DFT results

calcite-type indium(III) borate
functional: r2SCAN
effective mass of electrons: 0.45 mₑ

BaSc<sub>2</sub>Ga<sub>2</sub> [I4/mmm]
functional: PBE
calculated density: 4.48 g/cc
signed distance to the hull of all other phases (positive above): 191 meV per atom
E<sub>coh</sub> per atom: 3.38 eV/atom
N(E<sub>F</sub>): 1.38 per eV per atom

GaAs with a thickness of 0.92 µm and a doping concentration of 1 × 10¹⁵ cm⁻³
functional: PBE phonon scattering with HSE06-matched bands in an energy-diffusion equation
electron drift velocity at the breakdown field: 0.512 10⁷ cm/s

CuI, doped with 10^15 cm⁻³ Zn, grown at 250 °C with anion share 1
functional: HSE (33% exact exchange) defect energies in mass action
remark: an upper limit
log10(compensating charge concentration [cm^-3]): 12